Computed values

compound  symmetry  functional  average volume per atom [Å3/atom]
Na4PbNiO3  P4/mmm, No. 123  r2SCAN meta-GGA  14.8